With LAK ΔSCF on r2SCAN geometries, we obtain for an O atom (of a hydroxyl; neighbours Zn at 2.05 Å (which has 4 O), In at 2.21 Å (5 O), Zn at 2.21 Å (5 O); H at 0.986 Å; 0.99 Å from the defect) at interstitial H (charge -1; as a hydroxyl; nearest metals Zn at 2.5 Å, In at 2.7 Å, In at 2.8 Å, Ga at 2.9 Å and Zn at 2.9 Å) in In-Ga-Zn oxide (amorphous, 2:2:1 metal atomic ratio) (remark: a learned potential made the glass; it may ionize in a larger cell; metals trap two of the electrons, and in HSE06 such forms are almost never as stable as charge +1; includes a lasting rearrangement of the glass; without the cell's charged background, about 0.2 eV higher per unit of positive charge) a ΔEB(O 1s) with respect to the pristine-film O average of 1.47 eV.
With r2SCAN, we obtain for Si-terminated B20 CoSi(201) with a flat, clean surface (cut with its top layer 0.37 Å above the next (Si) layer, primitive surface cell) a relaxation of the surface layer spacing d12 (positive if it expands) of -37.8 %.
With PBEsol + Landauer transport, we obtain for S substituting for Co at the Σ3 (112)[1-10] symmetric tilt grain boundary in fluorite CoSi2 (solute coverage of 2.89 nm⁻²) (remark: the same calculation in r2SCAN missed its lab check on pure metals' clean boundaries; may not be converged) a ΔγGB (specific resistance change from the clean GB) of 0.77 fΩ m², a specific resistance of 2.37 fΩ m², a mean reflection coefficient for electrons of 66.0 % and a G/A (Landauer) of 0.2780 ×10¹⁵ S/m².
With PBE0-D3(BJ)//ωB97X-D3(BJ), we obtain for the gas-phase dissociative electron attachment e⁻ + Rh(hfac) → Rh⁻ + hfac (hfac: hexafluoroacetylacetonato) (remark: not checked against measurements; a ground state's spin is unsure; an atom's spin-orbit lowering may be too small) an Eth (thermochemical, 0 K) of 2.74 eV.
Calculations on the etch step (*CH2)(*O)2SiF + H2O(g) → (*CH2)(*O)SiF(OH) + *OH (H2O breaking the Si-O back bond; CH2 in place of one of the site's O neighbours) on α-cristobalite SiO2(101) surface with 4.9 single silanols/nm² (computational cell spanning 1.63 nm² in the surface plane) with r2SCAN+rVV10 yield a position of the slab's highest filled level prior to reaction, with the vacuum level set to zero of -8.19 eV, a lowest unoccupied level of the slab relative to the vacuum level before reaction of -1.49 eV and a change Δp in the outward component of the cell's electric dipole moment from the starting surface to the activated complex of 0.27 e Å.
With transition-state theory on optB88-vdW//r2SCAN+rVV10 (no better than guessing on published processes), we obtain for the initial uptake of bis(ethylbenzene)molybdenum with no inhibitor on H-passivated Si(100)-2×1 surface (one H per dimer atom) relative to amorphous SiO2 with 4.1 OH groups per nm² (precursor gas at 10 Pa) (remark: r2SCAN+rVV10 missed its lab check on sticking probabilities; first steps on ideal surfaces, not a film's selectivity; one patch of a glass that a learned potential made; the limits are for a further step that takes 1 s or no time; the slab has a lower form; this approach missed its lab check on selectivity; uptake on H-terminated Si is rough; uptake on SiO2 is rough) a lower bound for the base-10 logarithm of the ratio of uptake rates on H-passivated Si versus SiO2 at 150 °C of -16.7, a lower bound for the base-10 logarithm of the ratio of uptake rates on H-passivated Si versus SiO2 at 250 °C of -12.6, a lower bound for the base-10 logarithm of the ratio of uptake rates on H-passivated Si versus SiO2 at 350 °C of -10.5, a log₁₀ of the H-terminated Si to SiO2 uptake-rate ratio at 150 °C (upper limit) of -8.0, a log₁₀ of the H-terminated Si to SiO2 uptake-rate ratio at 250 °C (upper limit) of -3.8 and a log₁₀ of the H-terminated Si to SiO2 uptake-rate ratio at 350 °C (upper limit) of -0.9.
Calculations on an isolated In atom dissolved interstitially in an amorphous Si-rich SiN:H dielectric (H atomic fraction 13%) (charge state +1, averaged over cells) with r2SCAN (remark: the glass is a bond-switching model) yield a total spin moment at the initial state (IS) of the hop of 0 Bohr magnetons, a distance between In and the closest neighboring atom in the initial configuration for migration of 2.45 Å and a strain energy of the glass in the initial state of migration of 0.24 eV.
Calculations on the gas-phase reaction Mn(MeCp)(CO)3 + NH3 → Mn(NH2)(CO)3 + MeCpH with transition-state theory on ωB97M-V//PBE0-D3(BJ) (remark: not checked against measurements; the saddle lies below the separated products; the barrier from the reactants' complex may be much higher) yield a base-10 logarithm of the per-molecule reaction rate in s⁻¹ at 200 °C and p(co-reactant) = 100 Pa of -23.6, a base-10 logarithm of the per-molecule reaction rate in s⁻¹ at 300 °C and p(co-reactant) = 100 Pa of -19.0 and a base-10 logarithm of the per-molecule reaction rate in s⁻¹ at 400 °C and p(co-reactant) = 100 Pa of -15.8.
Calculations on an m-HfO2 (011) slab in vacuum (P21/c, 8 cation layers) (1×2 surface cell, no adsorbates) with r2SCAN+rVV10 (remark: not checked against measurements; the k-mesh can miss a band edge) yield an ionization energy averaged over both surfaces of 6.35 eV, a mean electron affinity of the two faces of 1.85 eV and a computed VBM–CBM gap (counting any surface states) of 4.50 eV.
Calculations on the recoil ejection of F from the surface of Si(111):H (1 H per top Si) + 0.9 HF/nm² (outermost F atom with 1 F-Si bond to the surface, recoil along the outward surface normal, 1.15 nm² cell, 0 K) with r2SCAN molecular dynamics (remark: this method missed its lab check on differences between elements' cohesive energies; from the kinematics of one elastic head-on hit from behind, so not a sputtering threshold) yield a minimum He ion energy needed to transfer the threshold recoil energy of 11.4 eV, a minimum Ne ion energy needed to transfer the threshold recoil energy of 6.54 eV, a minimum Ar ion energy needed to transfer the threshold recoil energy of 7.48 eV, a minimum Kr ion energy needed to transfer the threshold recoil energy of 10.8 eV, a minimum Xe ion energy needed to transfer the threshold recoil energy of 14.8 eV and a min. e-beam energy for threshold recoil of 53.8 keV.
With r2SCAN + defect scattering theory, we obtain for off-center F on the Al site in CuAl (C2/m) (Al site, Wyckoff position 4i, nearest neighbor Cu at 2.50 Å, β = 125°) (remark: not checked against measurements) a direction-averaged residual resistivity per atomic percent in the dilute limit of 14.3 μΩ cm per at.%, a dilute-limit defect resistivity per at.% for current along a of 13.5 μΩ cm per at.%, a Δρ0,b/c in the dilute limit of 15.0 μΩ cm per at.% and a specific residual resistivity along the c axis (dilute limit) of 12.7 μΩ cm per at.%.
Calculations on initially bare Ge(100), with buckled dimers (p(2×2)), after adsorbing 9.4 Br per nm² (1.28 nm² cell) with HSE06//r2SCAN+rVV10 (remark: a rebuilt layer, which a real surface needn't reach; r2SCAN+rVV10 missed its lab check on level shifts) yield a highest occupied state of the slab relative to the vacuum level of -6.52 eV and a conduction band minimum of the slab relative to vacuum of -5.10 eV.
With ωB97M-V//ωB97X-D3(BJ), we obtain for dissociative electron capture by W(CF3)Cl5 in the gas phase giving WCl5 + CF3⁻ (remark: not checked against measurements; far from the other functionals) an Eth (thermochemical, 0 K) of -1.02 eV.
With HSE06 on r2SCAN geometries, we obtain for an O atom (bonded to 2 Ga and 2 Zn at 1.89 to 2.33 Å) in amorphous In-Ga-Zn oxide (In:Ga:Zn = 1:4:1) (defect-free, quenched sample 2) (remark: such values missed their lab check; a learned potential made the glass) a NQCC C_Q for ¹⁷O of -3.80 MHz.
With PBEsol, we obtain for monoclinic P21/c Hf0.5Zr0.5O2 with 12.5% cation-site Cr doping and 3.12% of O sites vacant for charge compensation (zero stress, one Hf14Zr14Cr4O62 special quasirandom structure (SQS)) (remark: not checked against measurements) a computed VBM–CBM gap (counting any defect levels) of 0.90 eV.
Calculations on an O atom (bonded to 2 In and 1 Ga; 3.98 Å from the defect) at an O vacancy (charge 0; the missing O was bonded to 2 Ga and 1 Zn; nearest metals Ga at 1.3 Å, Zn at 1.9 Å, Ga at 2.5 Å, Ga at 3.1 Å and Zn at 3.4 Å) in InGaZnO4 (amorphous) with r2SCAN (remark: not checked against measurements; a learned potential made the glass; with the core hole its sign may differ) yield an initial-state oxygen 1s core-electron binding energy minus its mean value in the film without defects of -0.10 eV and an O 1s binding energy shift in the initial-state approximation, relative to the same atom without the defect of 0.38 eV.
With r2SCAN + T-matrix and Boltzmann transport, we obtain for Fe on Si's site in 3C-SiC (F-43m) (charge -1, 5 unpaired electrons, no free-carrier scattering, 1e20 defects/cm³, 300 K, relaxation-time approximation) (remark: this method missed its lab check on dopants that give free carriers; the defect's scattering is probably a little low; leaves out scattering by the defect's spin or reorientation; may not be converged in the phonon mesh) a frequency below which phonons carry 50% of the heat of 2.7 THz and a MFP at the 50% point of the phonon thermal conductivity accumulation function of 1100 nm.
With ωB97M-V/C-PCM//B3LYP-D4 with no outer waters, we obtain for the ligand exchange [Ni(H2O)6]²⁺ + C2H4NO2⁻ ⇄ [Ni(C2H4NO2)(H2O)4]⁺ + 2 H2O in aqueous medium (ligand, in any protonation state: acetohydroxamate) (remark: the same calculation in ωB97M-V/SMD missed its lab check; a structure keeps a stray imaginary mode) a log₁₀ K_bind (25 °C) of 23.3.
Calculations on a C atom (bonded to H, O and 2 C) of intact adsorbed iPrOH on clean (010) face of orthorhombic NiSi (Pnma, shortest axis b) (surface concentration Γ = 0.89 nm⁻²) with PBEsol ΔSCF on r2SCAN+rVV10 geometries (remark: not checked against measurements; the thin slab distorts; the surface is metastable, as it has a lower form) yield a core-level C 1s binding-energy shift (relative to C bonded to H, O and 2 C in gaseous iPrOH, after adding the adsorbate-free surface's work function) of -0.51 eV.
With transition-state theory on rev-vdW-DF2//r2SCAN+rVV10 (no better than guessing on published processes), we obtain for the initial uptake of tetrakis(dimethylamido)zirconium after the inhibitor acetylacetone (enol) (100 Pa; a layer with a one-molecule gap in each cell wherever it stays) on clean Cu(111) compared with amorphous SiO2 with an OH density of 4.1 nm⁻² (precursor gas at 10 Pa) (remark: this method missed its lab check on sticking probabilities; first steps on ideal surfaces, not a film's selectivity; one patch of a glass that a learned potential made; the slab has a lower form; this approach missed its lab check on selectivity; uptake on Cu(111) may be too high; uptake on SiO2 may be too high) a log10 of the uptake selectivity for Cu(111) over SiO2 (ratio of rates) at 150 °C of -0.1, a log10 of the uptake selectivity for Cu(111) over SiO2 (ratio of rates) at 250 °C of -1.1 and a log10 of the uptake selectivity for Cu(111) over SiO2 (ratio of rates) at 350 °C of -2.2.
Calculations on the Mn–Mn pair (neutral atoms, isolated) (lowest electronic state found, classical scattering by the repulsive part of the potential, Mn striking Mn at rest, by laboratory energy) with scalar-relativistic r2SCAN (remark: not checked against measurements) yield a stopping cross section due to elastic nuclear collisions at 200 eV of 281 eV Å², a stopping cross section due to elastic nuclear collisions at 600 eV of 535 eV Å², a stopping cross section due to elastic nuclear collisions at 2000 eV of 994 eV Å² and a stopping cross section due to elastic nuclear collisions at 6000 eV of 1560 eV Å².
Calculations on the formation of MoONCl3* and H* from MoO(NH)Cl3* on the Mo/N-terminated β-Mo2N(001) slab with rev-vdW-DF2 (remark: a much lower path may exist) yield a TS N···H distance (bond cleavage) of 1.42 Å, a ν_imag of the transition state (magnitude, slab frozen) of 1201 1/cm, a transition-state net Bader charge of the adsorbate of -1.90 e and a ΔZPE‡ (forward) of -0.24 eV.
Calculations on the reaction Ru(cymene)(tmm)* → Ru(CH2C(CH)CH2)(cymene)* + H* on Ru(0001) precovered with 10.1 H per nm² (1.59 nm² cell, cymene: p-cymene, tmm: trimethylenemethane) with harmonic transition-state theory on RPBE//rev-vdW-DF2 (remark: the search may have missed a lower arrangement of the layer; any barrier to entering the layer is left out; may be too fast, as any rise to the separated fragments isn't counted) yield a log10(reaction probability per collision from the gas) at 300 °C, site blocking by the layer ignored of -18.7.
Calculations on the gas-phase reaction Fe(dmap)3 → Fe(dmap)2 + dmap (dmap: 1-dimethylamino-2-propoxo) with PBE0-D3(BJ) (remark: not checked against measurements; a ground state's spin is unsure) yield a BDE_298 of 245.2 kJ/mol and a reaction entropy at 298 K and 1 bar of 222 J/(mol K).